DFT results

When a surface Hf atom (bonded to 7 O; 1.6 Å below the adsorbate-free surface's top heavy atom) beside intact adsorbed SiH2(NMe2)2 on HfO$_2$($\bar{1}$11) (monoclinic, hydroxylated, 2.3 terminal OH nm⁻² + 2.3 bridging OH nm⁻²) (adsorption density 0.76 nm⁻²) is calculated with r2SCAN+rVV10 (remark: a bond of the surface opens), the shortest Hf–O bond length is 2.01 Å and the longest Hf–O bond length is 2.26 Å.